crystal & symmetry & system & theory & remark & specific surface energy [J m-2] \\
\hline
V4SiC3 & P63/mmc & (20-23) surface & r2SCAN & - & 2.15 \\
Cu2Pt4SiB2S10 & P2221 & (130) surface & r2SCAN & - & 0.80 \\
trigonal ScTi$_{2}$Ru$_{3}$ & P$\bar{3}$m1 & (11$\bar{2}$2) surface & r2SCAN & - & 2.70 \\
tetragonal MnAg$_{3}$ & P4/mmm & (110) surface & r2SCAN & - & 1.12 \\
Rb4Te3S3 & P1 & (11-2) surface & r2SCAN+rVV10 & - & 0.33 \\
trigonal ThMo$_{2}$O$_{8}$ & P$\bar{3}$m1 & (0001) surface & r2SCAN & - & 0.12 \\
NiAs-type MnSe & P63/mmc & (10-10) surface & r2SCAN & - & 0.60 \\
tetragonal Pt$_{4}$HgZn$_{3}$ & P4/mmm & (001) surface, same facet, different termination & r2SCAN & - & 1.21 \\
triclinic Ga$_{5}$Al$_{5}$BiSb$_{7}$As$_{2}$ & P1 & ($\bar{1}$23) surface & r2SCAN & - & 0.61 \\
tetragonal Si$_{2}$C & P4$_{3}$2$_{1}$2 & (112) surface & r2SCAN & may be polar & 1.67 \\
orthorhombic Nb$_{3}$C & Pmmn & (210) surface & r2SCAN & - & 2.69 \\
TlBa2NbO6 & R-3m & (01-15) surface & r2SCAN & perhaps lowered by a distortion & 0.76 \\
orthorhombic KTlTe & Pnma & (001) surface & r2SCAN+rVV10 & - & 0.26 \\
hexagonal TiBeB & P6$_{3}$/mmc & (10$\bar{1}$1) surface & r2SCAN & - & 2.91 \\
rhombohedral Hf$_{4}$AsN$_{4}$Br$_{2}$ & R$\bar{3}$m & (0001) surface & r2SCAN+rVV10 & - & 0.14 \\
tetragonal ZnSi$_{5}$As$_{2}$ & P$\bar{4}$m2 & (001) surface & r2SCAN & may be polar & 1.54 \\
OsN3F2 & P-1 & (001) surface & r2SCAN+rVV10 & - & 0.10 \\
rhombohedral GeAs$_{4}$ & R$\bar{3}$m & (11$\bar{2}$0) surface & r2SCAN+rVV10 & - & 0.38 \\
orthorhombic Ho$_{2}$Al & Pnma & (101) surface & r2SCAN & - & 1.23 \\
AlGe2Si2As & P3m1 & (10-13) surface & r2SCAN & may be polar & 1.27 \\
MnCo2Ga4 & P4/mmm & (112) surface & r2SCAN & - & 1.43 \\
BaSn2S2 & P-3m1 & (01-11) surface & r2SCAN+rVV10 & - & 0.54 \\
cubic Pb$_{4}$Ta$_{6}$O$_{19}$ & I23 & (211) surface & r2SCAN & - & 0.80 \\
trigonal WBSe$_{3}$ & P3m1 & (10$\bar{1}$5) surface & r2SCAN+rVV10 & may be polar & 1.15 \\
tetragonal NbW$_{2}$GeSi$_{5}$ & I4mm & (105) surface & r2SCAN & - & 2.13 \\
rhombohedral Cu$_{3}$AsS$_{3}$ & R3c & (01$\bar{1}$2) surface & r2SCAN+rVV10 & - & 0.45 \\
monoclinic PbBi$_{4}$Ta$_{2}$O$_{11}$Te & P2/c & (100) surface & r2SCAN & - & 0.41 \\
cubic Ta$_{3}$Sb & Pm$\bar{3}$n & (310) surface & r2SCAN & - & 2.21 \\
NaAgAl3Si & P4/nmm & (001) surface & r2SCAN & - & 0.28 \\
Zr2OsPtSb2 & P-4m2 & (100) surface & r2SCAN & may be polar & 1.70 \\
Ag3SnGe3SiP6 & Fmm2 & (201) surface & r2SCAN+rVV10 & may be polar & 1.05 \\
orthorhombic Y$_{3}$Ta$_{3}$OsIr$_{4}$PtSb$_{6}$ & Pmm2 & (010) surface & r2SCAN & may be polar & 1.30 \\